Relaxed structures from a DFT study of interstitial H near the interface of orthorhombic Hf0.5Zr0.5O2(100) on amorphous Al2O3

They can include metastable forms and reference structures, such as a clean host or a free molecule. Learned potentials proposed many of the starting structures, and made any amorphous part.

A periodic cell (Al108HHf50O362Zr50, net moment 1 μB), relaxed in HSE06:
571
Lattice="11.3553 11.343 0 -11.2586 11.343 0 0 0 24.4208" pbc="T T T"
O 6.275 12.978 0.048
O -4.184 15.179 0.011
O 7.165 15.348 0.042
O -7.712 8.172 0.104
O 3.469 8.205 0.108
O -3.843 8.754 0.134
O -6.834 10.747 0.085
O 4.432 10.807 0.103
O -2.702 17.378 0.132
O 1.399 3.407 0.175
O -2.678 6.148 0.17
O 5.863 7.19 0.207
H 7.223 9.25 0.235
O -5.082 12.854 0.156
O 1.407 14.761 0.178
O -6.56 15.825 0.212
O 4.741 15.857 0.22
O -1.25 10.084 0.381
O 10.12 10.135 0.366
O -2.355 13.454 0.432
O -0.162 6.471 0.527
O -9.49 10.983 0.517
O 1.793 11.008 0.514
O 9.058 13.56 0.511
O -0.209 17.818 0.48
Zr 4.146 6.423 1.044
Zr -4.897 11.026 0.964
Zr 4.169 17.729 1.049
Zr 6.255 11.207 1.093
Zr -9.362 12.996 1.142
Zr 1.944 13.007 1.144
Zr -2.448 15.547 1.134
Zr -2.437 4.271 1.151
Zr -0.214 8.325 1.229
Zr -0.172 19.667 1.239
Hf 1.084 5.075 1.423
Hf 5.583 14.402 1.449
Hf 1.074 16.429 1.41
Hf -3.768 7.232 1.502
Hf -8.061 9.727 1.465
Hf 3.212 9.741 1.464
Hf -5.717 14.345 1.492
Hf -3.742 18.499 1.502
Hf -1.398 11.948 1.556
Hf 9.906 11.987 1.562
O -7.494 13.15 1.81
O 3.823 13.191 1.794
O -3.155 10.952 1.985
O 8.158 10.99 1.96
O -0.66 4.072 2.091
O 1.513 8.632 2.103
O -0.658 15.383 2.056
O 1.58 19.942 2.051
O 5.94 5.99 2.185
O -5.391 6.206 2.232
O -1.865 7.936 2.417
O -1.844 19.282 2.391
O 0.415 1.143 2.508
O 2.801 5.65 2.531
O -6.23 10.199 2.467
O 4.988 10.268 2.541
O 0.443 12.502 2.488
O 2.808 17.002 2.505
O -3.953 14.727 2.563
O 7.347 14.766 2.554
O -7.464 8.001 2.734
O 3.861 7.995 2.717
O -5.221 12.541 2.74
O 1.624 3.403 2.788
O -2.953 5.686 2.795
O 6.067 12.608 2.795
O 1.641 14.77 2.785
O -2.913 17.011 2.781
O -0.758 10.298 2.871
O -0.711 21.624 2.866
O 7.049 8.543 3.043
O 0.382 6.419 3.11
O -4.211 8.557 3.108
O -8.668 10.934 3.121
O 2.605 10.992 3.124
O 0.393 17.787 3.06
O -1.878 13.121 3.198
O 9.446 13.138 3.231
O -6.389 15.225 3.247
O 4.911 15.33 3.194
Zr -2.512 9.654 3.718
Zr 8.759 9.668 3.658
Zr -6.933 11.976 3.74
Zr -0.161 2.903 3.788
Zr 2.108 7.431 3.79
Zr 4.355 11.99 3.787
Zr -0.134 14.239 3.777
Zr 2.148 18.779 3.781
Zr -4.725 5.135 3.853
Zr -4.693 16.448 3.88
Hf 3.067 4.087 4.121
Hf -1.426 6.367 4.08
Hf -5.986 8.644 4.093
Hf 5.304 8.667 4.098
Hf -10.518 10.905 4.107
Hf 0.791 10.901 4.111
Hf -3.707 13.166 4.089
Hf 7.61 13.196 4.101
Hf 3.106 15.446 4.105
Hf -1.4 17.723 4.067
O -3.572 11.113 4.649
O 7.717 11.118 4.635
O -8.082 13.365 4.642
O 3.217 13.401 4.64
O 0.999 20.211 4.643
O -1.294 4.344 4.676
O -5.857 6.618 4.707
O 5.439 6.62 4.669
O 0.959 8.868 4.67
O -1.253 15.696 4.659
O 0.148 1.296 5.138
O 2.417 5.835 5.133
O -2.086 8.1 5.091
O -6.616 10.386 5.119
O 0.193 12.635 5.127
O 2.453 17.18 5.11
O -2.056 19.46 5.066
O 4.679 10.403 5.154
O -4.316 14.862 5.188
O 6.98 14.888 5.185
O 1.321 3.555 5.416
O -3.209 5.832 5.382
O -7.751 8.123 5.381
O 3.561 8.133 5.379
O 10.391 10.381 5.449
O -5.451 12.631 5.398
O 5.856 12.642 5.416
O 1.35 14.904 5.41
O -3.167 17.176 5.375
O -0.931 10.368 5.451
O -0.175 6.578 5.816
O -4.678 8.859 5.801
O 6.622 8.862 5.784
O -9.212 11.099 5.831
O 2.101 11.111 5.837
O -2.402 13.378 5.824
O 8.888 13.38 5.843
O -6.896 15.655 5.84
O 4.39 15.651 5.834
O -0.135 17.928 5.79
Zr -2.561 4.091 6.422
Zr 4.228 6.37 6.407
Zr -0.295 8.63 6.412
Zr -4.799 10.893 6.403
Zr 6.511 10.903 6.407
Zr -9.309 13.132 6.415
Zr 1.988 13.148 6.417
Zr -2.513 15.429 6.412
Zr 4.276 17.708 6.409
Zr -0.256 19.981 6.396
Hf 0.965 5.15 6.734
Hf -3.542 7.421 6.717
Hf -8.054 9.698 6.743
Hf -1.283 11.959 6.732
Hf 10.03 11.963 6.735
Hf 0.999 16.498 6.719
Hf -3.495 18.772 6.707
Hf 3.254 9.707 6.757
Hf -5.766 14.216 6.756
Hf 5.534 14.228 6.757
O 6.078 6.272 7.246
O -0.727 3.999 7.313
O -5.229 6.271 7.259
O 1.534 8.602 7.313
O -2.996 10.836 7.327
O 8.313 10.838 7.322
O -7.481 13.074 7.315
O 3.821 13.08 7.314
O -0.684 15.342 7.306
O 1.575 19.942 7.296
O 0.457 1.118 7.741
O 2.739 5.675 7.711
O 0.501 12.461 7.733
O 2.771 17.019 7.695
O -1.78 7.955 7.766
O -6.261 10.208 7.797
O 5.052 10.211 7.808
O -3.995 14.76 7.759
O 7.308 14.764 7.764
O -1.735 19.303 7.751
O -2.857 5.678 7.992
O -7.412 7.96 8.002
O 3.901 7.964 8.006
O -0.663 10.206 8.043
O -2.812 17.024 7.983
O -0.617 21.553 8.041
O 1.611 3.401 8.065
O -5.121 12.5 8.057
O 6.186 12.506 8.059
O 1.652 14.742 8.057
O -4.133 8.528 8.449
O 7.171 8.529 8.441
O 0.428 17.65 8.442
O 0.392 6.304 8.456
O -8.615 10.819 8.496
O 2.695 10.821 8.505
O -1.851 13.121 8.484
O 9.459 13.124 8.491
O -6.351 15.333 8.494
O 4.95 15.344 8.491
Zr -4.674 5.161 9.018
Zr 2.135 7.384 9.018
Zr -4.625 16.504 9.013
Zr 2.171 18.728 9.005
Zr -0.194 2.868 9.059
Zr -2.459 9.711 9.09
Zr 8.848 9.714 9.088
Zr -6.87 11.923 9.058
Zr 4.443 11.925 9.061
Zr -0.15 14.208 9.054
Hf -10.479 10.819 9.303
Hf 0.83 10.811 9.305
Hf 3.109 4.004 9.377
Hf -1.413 6.39 9.359
Hf -5.916 8.578 9.405
Hf 5.396 8.579 9.413
Hf -3.646 13.192 9.429
Hf 7.662 13.195 9.43
Hf 3.15 15.345 9.369
Hf -1.371 17.734 9.352
O -5.917 6.541 9.83
O 5.391 6.539 9.829
O 0.957 8.811 9.933
O 3.26 13.316 9.949
O 0.999 20.158 9.922
O -1.225 4.37 10.003
O -3.576 11.173 9.987
O 7.732 11.176 9.986
O -8.047 13.316 9.954
O -1.178 15.713 9.996
O 2.467 5.736 10.247
O 2.51 17.078 10.231
O 0.209 1.198 10.308
O 0.261 12.536 10.298
O -4.22 14.937 10.345
O -1.991 8.116 10.419
O 7.082 14.936 10.352
O -1.945 19.46 10.411
O -3.228 5.886 10.548
O -6.55 10.334 10.507
O 4.758 10.336 10.518
O -3.182 17.231 10.544
O -0.98 10.429 10.636
O 10.319 10.435 10.635
O 1.321 3.484 10.732
O -7.768 8.062 10.659
O 3.545 8.063 10.674
O -5.509 12.688 10.737
O 5.8 12.689 10.733
O 1.365 14.824 10.721
O -4.511 8.9 11.002
O 6.803 8.902 11
O -0.168 6.613 11.182
O -9.18 10.933 11.189
O 2.128 10.927 11.203
O -2.354 13.368 11.164
O 8.95 13.373 11.17
O -6.881 15.583 11.238
O 4.419 15.581 11.231
O -0.126 17.956 11.172
Zr -9.378 12.904 11.54
Zr 1.932 12.9 11.532
Zr 4.117 6.281 11.646
Zr 4.159 17.623 11.632
Zr -0.189 20.099 11.649
Zr -2.675 4.162 11.661
Zr -0.229 8.753 11.657
Zr -4.783 10.86 11.713
Zr 6.526 10.861 11.716
Zr -2.629 15.507 11.658
Hf 0.813 5.059 11.904
Hf 0.854 16.398 11.891
Hf -3.422 7.419 11.961
Hf -3.371 18.762 11.967
Hf -7.912 9.54 12.11
Hf 3.408 9.542 12.13
Hf -1.246 11.949 12.174
Hf 10.064 11.958 12.182
Hf -5.925 14.077 12.236
Hf 5.384 14.079 12.231
O -5.395 6.841 12.337
O 5.915 6.849 12.341
O -0.848 4.131 12.661
O 2.371 5.933 12.741
O -2.853 10.671 12.699
O 8.453 10.686 12.719
O -0.801 15.46 12.651
O 2.41 17.283 12.718
O 1.52 8.537 12.801
O -7.84 13.33 12.772
O 3.473 13.314 12.763
O 1.563 19.884 12.78
O 0.391 1.649 12.935
O 0.44 12.973 12.925
O -4.151 14.727 12.968
O 7.157 14.73 12.972
O -2.984 5.711 13.1
O -1.618 8.079 13.127
O -0.179 10.348 13.116
O -2.938 17.05 13.096
O -1.568 19.429 13.125
O -0.125 21.703 13.102
O -6.1 9.801 13.172
O 5.218 9.802 13.186
O -5.12 12.26 13.232
O 6.173 12.259 13.228
O -7.481 7.711 13.427
O 3.834 7.71 13.447
O -3.91 8.262 13.824
O 7.398 8.268 13.823
O -1.874 1.979 13.91
O 1.371 3.885 13.909
Al -5.669 7.797 13.886
Al 5.647 7.788 13.908
O -8.428 10.444 13.893
O 2.889 10.432 13.92
O -1.831 13.303 13.902
Al -0.281 14.31 13.928
O 1.434 15.217 13.875
Al -0.337 2.989 13.951
Al 2.167 18.507 14.039
Al 2.132 7.16 14.064
Al -2.617 9.506 14.074
Al 8.683 9.51 14.09
O 4.471 15.138 14.137
Al 2.896 2.92 14.195
Al 1.216 9.906 14.199
Al 2.947 14.244 14.183
O -6.83 15.14 14.157
Al 1.258 21.262 14.189
Al -3.341 14.057 14.365
Al 7.969 14.067 14.371
O 0.332 6.373 14.479
O 0.373 17.708 14.458
Al -3.614 5.74 14.748
Al -1.114 7.352 14.738
Al -1.06 18.705 14.741
O -5.367 6.081 14.788
O 5.951 6.071 14.786
Al -3.552 17.073 14.757
Al -4.843 11.69 14.867
Al 6.462 11.669 14.858
Al -7.078 9.946 14.992
Al 4.234 9.935 15.029
Al 4.51 5.162 15.236
Al 4.533 16.516 15.197
O 1.607 8.42 15.303
O -3.506 10.564 15.25
O 7.795 10.551 15.28
O 2.819 17.158 15.338
O 1.634 19.769 15.276
O -3.206 4.14 15.42
Al 0.982 4.962 15.416
O 2.785 5.803 15.374
O -1.255 9.048 15.394
O -3.122 15.468 15.408
Al 1.038 16.297 15.384
O -1.203 20.409 15.386
O -6.018 8.527 15.48
O 5.303 8.519 15.508
O -4.281 13.187 15.53
O 7.056 13.154 15.514
O 2.384 13.454 15.546
O -0.493 3.876 15.594
O -10.519 10.99 15.625
O 0.798 10.963 15.64
O -8.917 13.473 15.56
O -0.405 15.169 15.561
O -2.375 6.601 15.73
O -2.323 17.953 15.716
O -6.237 11.316 15.802
O 5.082 11.309 15.825
O -8.055 9.924 16.51
Al 1.718 12.243 16.504
Al -9.599 12.261 16.502
Al -0.268 9.947 16.585
O 3.272 9.913 16.554
Al -1.828 15.267 16.624
Al -0.232 21.323 16.575
Al -1.93 3.989 16.664
Al -3.076 10.302 16.94
Al 2.263 19.981 16.933
O 4.485 4.9 16.994
Al -5.172 8.145 16.986
Al 6.161 8.142 17.017
Al 2.23 8.627 16.965
Al 8.226 10.301 16.98
O 4.503 16.241 16.951
O 1.186 5.227 17.234
Al 7.385 13.329 17.21
Al -3.937 13.357 17.232
O 1.232 16.557 17.206
O -2.221 2.333 17.291
O -3.439 8.63 17.315
O 7.887 8.624 17.338
O -2.174 13.632 17.279
O -4.646 6.461 17.422
O -1.476 10.88 17.427
O 9.832 10.916 17.437
O -4.57 17.787 17.399
Al 2.943 5.658 17.492
Al -6.967 10.985 17.48
Al 4.363 10.986 17.52
Al 2.975 17.002 17.479
O 0.48 1.416 17.743
Al -2.739 6.881 17.668
O -3.96 11.63 17.725
O 0.523 12.714 17.743
Al -2.664 18.179 17.682
O 3.111 7.376 17.791
O 0.731 9.154 17.816
O 7.367 11.638 17.779
O -8.462 11.979 17.837
O 2.851 11.975 17.846
O 3.132 18.725 17.764
O 0.786 20.537 17.791
O -5.957 9.402 17.918
O 6.5 14.565 17.919
Al 5.998 16.206 17.909
O -2.115 16.37 17.932
O -2.32 5.082 17.991
O 5.386 9.408 17.969
O -4.788 14.597 18.013
Al -5.303 16.259 18.014
Al -1.181 1.208 18.215
Al -1.14 12.504 18.216
O -0.883 18.514 18.177
O -0.966 7.143 18.26
Al 0.231 5.849 18.603
Al 0.248 17.184 18.557
O -6.205 11.593 19.003
O 5.127 11.666 19.013
Al -9.6 12.448 19.157
Al 1.694 12.426 19.157
Al 0.085 19.684 19.25
O 3.133 5.341 19.312
Al 0.054 8.321 19.31
O 3.155 16.698 19.299
Al -4.356 11.395 19.43
O 1.231 6.991 19.497
Al 6.949 11.455 19.497
O 1.246 18.341 19.473
Al -6.319 9.226 19.602
O -3.129 17.987 19.58
O -3.329 6.815 19.73
Al 5.041 9.169 19.655
O 1.732 14.181 19.741
O 5.912 16.299 19.671
Al 3.085 18.594 19.748
O -1.107 2.113 19.783
O 1.681 2.853 19.757
O -0.457 4.735 19.778
Al 3.089 7.231 19.783
O -8.095 9.208 19.835
O -1.038 13.425 19.767
O -0.37 16.075 19.787
O -5.295 16.344 19.788
O 5.018 7.439 19.913
O -6.335 7.486 19.872
O 3.255 9.195 19.865
O -10.76 11.206 19.93
Al -2.187 16.408 19.917
Al -2.267 5.141 19.958
O 0.538 11.169 19.958
O -2.453 11.475 19.969
O 8.83 11.523 20.031
O -1.47 8.879 20.148
O -1.456 20.262 20.058
Al 3.086 15.242 20.249
O -3.184 3.698 20.311
Al 3.07 3.879 20.25
Al -5.009 6.477 20.341
O -4.424 12.915 20.292
O -6.791 14.173 20.274
O 4.487 14.201 20.334
O -3.096 14.975 20.298
Al 0.084 3.204 20.417
O -4.884 9.989 20.352
O 6.402 10.052 20.43
Al -6.805 12.418 20.429
Al 4.467 12.448 20.433
O 6.854 12.978 20.401
Al 0.139 14.528 20.402
Al -4.937 14.671 20.382
O -8.491 11.9 20.498
O 2.802 11.889 20.491
Al 6.324 14.733 20.457
Al 6.393 6.537 20.578
Al 10.284 10.594 20.616
Al -2.642 13.257 20.614
Al 2.059 10.24 20.728
Al -9.26 10.258 20.722
Al -1.036 10.567 20.652
Al 8.652 13.316 20.654
O 0.838 20.316 20.927
O 0.821 8.945 20.971
Al -2.339 18.941 21.018
Al -2.408 7.695 21.157
O 7.297 7.874 21.549
O -1.99 5.993 21.573
O -1.961 17.247 21.584
O 3.004 7.203 21.813
O 3.036 18.541 21.805
O 2.536 4.296 21.949
O 2.513 15.676 21.933
O -6.27 11.632 21.954
O 4.97 11.722 22.004
O 0.214 2.784 22.133
O -4.903 6.294 22.082
O -3.567 8.721 22.062
Al -4.994 10.307 22.096
Al 6.165 10.4 22.138
O 0.26 14.1 22.116
O -5.001 14.552 22.236
O 5.95 6.01 22.325
O 6.271 14.92 22.269
Al 0.269 8.117 22.411
O -8.565 10.112 22.419
O 2.733 10.132 22.419
O -1.013 10.567 22.407
O 10.41 10.688 22.378
O -2.474 13.312 22.372
O 8.786 13.442 22.425
O 0.438 17.739 22.448
Al 0.249 19.494 22.35
O 0.469 6.359 22.46
O -6.033 8.912 22.549
O 5.252 8.938 22.591
Al 2.112 17.286 22.643
O -1.522 19.529 22.608
Al 2.136 5.911 22.653
Al -7.739 8.568 22.798
Al 3.537 8.588 22.816
Al 1.791 2.987 22.924
O -1.446 7.991 22.902
Al 1.813 14.364 22.929
Al 6.437 7.636 23.051
Al -4.742 7.81 23.119
O 7.551 10.726 23.123
Al -7.621 11.483 23.106
Al 3.607 11.513 23.137
Al -1.247 6.017 23.298
Al 9.052 9.753 23.336
Al -5.361 15.906 23.296
Al -1.244 17.232 23.276
Al -1.115 2.495 23.441
Al -2.467 9.605 23.396
O -3.874 10.914 23.357
O -8.529 12.947 23.397
O 2.736 12.985 23.414
Al -1.07 13.767 23.392
Al 7.321 13.903 23.362
Al 6.099 16.364 23.403
Al -3.891 13.618 23.45
O -1.266 4.251 23.796
O 0.785 8.947 23.842
Al 0.233 10.682 23.82
O -1.236 15.502 23.793
O 0.778 20.263 23.811
Al 0.369 22.064 23.829
O 7.839 8.551 24.249
O -0.13 12.44 24.246
O -0.135 1.134 24.26
O -5.392 6.708 24.341
O 2.439 5.821 24.38
O 2.42 17.191 24.37
